Calculations on Ba₆AsS₄ (space group No. 63) with r2SCAN+rVV10 yield a magnetic moment of 0.09 μB per atom. With DFT-r2SCAN, we obtain for intermetallic V₅Ru₆Pd (space group No. 71) a magnetic moment of 0.13 μB per atom. With r2SCAN+rVV10, we obtain for TlMnNbTe3 (space group P21/m) a magnetic moment of 0.00 μB per atom. Calculations on Ca3Pu2ZrN6 (space group C2/m) with DFT-r2SCAN yield a magnetic moment of 0.67 μB per atom. With r2SCAN+U, we obtain for calcium silver plutonium oxide (Ca₂AgPuO₆) (space group No. 12) a magnetic moment of 0.00 μB per atom. With r2SCAN+U, we obtain for lithium vanadium fluoride (Li₃V₂F₈) (space group No. 14) a magnetic moment of 0.38 μB per atom. Calculations on Ba6CuIn2N (space group C2/m) with DFT-r2SCAN yield a magnetic moment of 0.17 μB per atom. With DFT-r2SCAN, we obtain for intermetallic ZrCo₄In (space group No. 216) a magnetic moment of 1.09 μB per atom. With r2SCAN+U, we obtain for gadolinium vanadium oxide (Gd₂V₂O₇) (space group No. 5) a magnetic moment of 0.18 μB per atom. With r2SCAN+rVV10, we obtain for CsSrMnS4 (space group P21/m) a magnetic moment of 0.29 μB per atom. Calculations on rhodium oxide (RhO) (space group No. 131) with DFT-r2SCAN yield a magnetic moment of 0.08 μB per atom. Calculations on KMgNpTe3 (space group P21/m) with r2SCAN+rVV10 yield a magnetic moment of 0.00 μB per atom. With r2SCAN+U, we obtain for rubidium lithium neptunium oxide (RbLiNpO₃) (space group No. 63) a magnetic moment of 0.00 μB per atom. Calculations on barium iridium niobium oxide (Ba₄Ir₃NbO₁₂) (space group No. 166) with DFT-r2SCAN yield a magnetic moment of 0.00 μB per atom. With r2SCAN+U, we obtain for lanthanum cerium oxide (LaCe₃O₄) (space group No. 221) a magnetic moment of 0.00 μB per atom. With DFT-r2SCAN, we obtain for lead cadmium platinum oxide (Pb₂CdPtO₆) (space group No. 65) a magnetic moment of 0.01 μB per atom. Calculations on magnesium titanium vanadium oxide (Mg₁₄TiVO₁₆) (space group No. 123) with r2SCAN+U yield a magnetic moment of 0.00 μB per atom. Calculations on SrAl₃(BO₃)₄ (space group No. 155) with DFT-r2SCAN yield a magnetic moment of 0.05 μB per atom. Calculations on thallium iron tin oxide (TlFe₂SnO₆) (space group No. 1) with r2SCAN+U yield a magnetic moment of 0.10 μB per atom. With DFT-r2SCAN, we obtain for intermetallic VRhPtZn (space group No. 99) a magnetic moment of 0.00 μB per atom. With r2SCAN+U, we obtain for Bi4Mn3ScO12 (space group C2) a magnetic moment of 0.60 μB per atom. With DFT-r2SCAN, we obtain for intermetallic TiMnCoRh (space group No. 216) a magnetic moment of 1.25 μB per atom. Calculations on Rb₄CuSi₂O₇ (space group No. 2) with DFT-r2SCAN yield a magnetic moment of 0.00 μB per atom. With r2SCAN+U, we obtain for uranium plutonium fluoride (UPu₂F₈) (space group No. 12) a magnetic moment of 1.27 μB per atom.